{"compound": "reaction Ru(acac)2(CO)2* + O* → Ru(acac)2(CO)* + CO2* on Ru(10-15)", "system": "acac: acetylacetonate", "method": "rev-vdW-DF2", "remark": "this method missed its lab check; only an estimate, as no saddle converged", "E_act vs. separately adsorbed reactants [eV]": 1.59}